Calculations on the band of the bend of CH bonded to two C and Ru (the 6th highest in wavenumber of 8 such; one mode per cell) at the reacting site after the step Ru(chd)(CO)3 → Ru(chd)(CO)2* + CO (chd = 1,3-cyclohexadiene) on alpha-cristobalite SiO2 (101) surface carrying 4.9 × 10¹⁴ single silanols/cm² (1.6 nm² supercell) with rev-vdW-DF2 (remark: not checked against measurements; the product may have lower forms) yield an infrared intensity (per cell, field normal to the surface) of 0.0 km/mol.